Simulation summary

1. NH2- and H-passivated Si(100)-2×1 (one of each per dimer, NH2 lining one side of the row and H the other), surface N atom (bonded to H and Si, and to C of the adsorbate; level with the adsorbate-free surface's top heavy atom) beside reacted CF2 (turned into CHF2 (with H from the slab, on N)), θ = 0.85 nm⁻²: r²SCAN+rVV10 (remark: other products may be lower) d(N–H) 1.01 angstrom, d(N–Si) 1.76 angstrom, substrate–adsorbate bond distance d(N–C) 1.38 angstrom
2. α-cristobalite SiO2(101) with 4.9 Q³ silanols/nm², N atom (in a molecule with no bond to the surface; bonded to H and 2 C; accepting an H bond from O) of intact adsorbed HNEt2, θ = 0.61 nm⁻²: r²SCAN+rVV10 (remark: at best metastable, as a reacted form is lower) d(N–H) 1.02 angstrom, d(N–C) 1.47 angstrom, H-to-acceptor distance in the hydrogen bond received from oxygen 1.58 angstrom, height z (z = 0 at the top heavy atom of the adsorbate-free surface) 1.7 angstrom